Simulation summary

zinc-blende SiGe (F-43m) (+1.6% biaxial strain in the (110) plane, other dimensions held) was studied in Tersoff (force field), where its lowest zone-center optical phonon frequency (negative if imaginary) equals 424.9 1/cm.
GaAl₂Sb₃ (I4̄m2) was studied in GGA-PBEsol, where its lowest zone-center optical phonon frequency (negative if imaginary) equals 53.30 1/cm.
Within GGA-PBEsol, a sheet of HfSSe (+0.5% biaxial strain in its plane) is found to have a lowest zone-center optical phonon frequency (negative if imaginary) of 107.5 1/cm.
BaSrTi₂O₆ (Fm3̄m) was studied in MACE-MPA-0 (machine-learned potential), where its lowest zone-center optical phonon frequency (negative if imaginary) equals -180.0 1/cm.
Within PET-OMat-S (machine-learned potential), ZrSnGe₃SiN₈ (Pm) is found to have a lowest zone-center optical phonon frequency (negative if imaginary) of -41.80 1/cm.
Within MACE-MPA-0 (machine-learned potential), Pd₄Ni₄Ge₃Si₅ (Pm) is found to have a lowest zone-center optical phonon frequency (negative if imaginary) of 80.86 1/cm.
tetragonal perovskite BaTiO₃ (-2% axial strain in the [100] direction) was studied in SevenNet-l3i5 (machine-learned potential), where its lowest zone-center optical phonon frequency (negative if imaginary) equals -175.7 1/cm.
AgInTe2 (I-42d) was studied in PET-OMat-S (machine-learned potential), where its lowest zone-center optical phonon frequency (negative if imaginary) equals 28.18 1/cm.
CdSnO₂ (P4mm) (at 0.5 gigapascals) was studied in r2SCAN+D3(BJ), where its lowest zone-center optical phonon frequency (negative if imaginary) equals 115.4 1/cm.
delta-TiH2 (Fm-3m) (-1.2% uniaxial strain along [111]) was studied in PET-MAD-S 1.6 (machine-learned potential), where its lowest zone-center optical phonon frequency (negative if imaginary) equals 1140 1/cm.
Within GGA-PBE, NaYF₄ (R3̄m) (+1.5% strain along the [0001] axis, no transverse cell relaxation) (remark: doubtful) is found to have a lowest zone-center optical phonon frequency (negative if imaginary) of 88.51 1/cm.
Within GGA-PBE, cubic perovskite CaNbO₃ is found to have a lowest zone-center optical phonon frequency (negative if imaginary) of -78.52 1/cm.